Simulation summary

Calculations on monolayer GeS in the SnS structure (under +2% uniaxial strain along the zigzag direction, armchair lattice constant fixed, relaxed from a polar initial structure) with r2SCAN (remark: not checked against measurements) yield a valence band maximum relative to the vacuum above of -5.362 eV and a conduction band minimum relative to the vacuum above of -3.241 eV. Calculations on a 3-layer stack of GaSe in AbbA BccB CbbC stacking (sites labeled bottom to top, uppercase for anions and lowercase for cations) with LDA (remark: not checked against measurements) yield a valence band maximum relative to the vacuum above of -5.445 eV and a conduction band minimum relative to the vacuum above of -4.108 eV. With LDA, we obtain for a parallel bilayer of H-MoTe2 in AbA BcB stacking (under a vertical pressure of 0.5 GPa, sites lettered from the bottom, anions in capitals) (remark: not checked against measurements) a valence band maximum relative to the vacuum above of -5.020 eV and a conduction band minimum relative to the vacuum above of -4.127 eV. Calculations on a 3-layer stack of InSe in AbbA CaaC AccA stacking (sites lettered from the bottom, anions in capitals) with optB86b-vdW (remark: not checked against measurements) yield a valence band maximum relative to the vacuum above of -5.690 eV and a conduction band minimum relative to the vacuum above of -4.874 eV.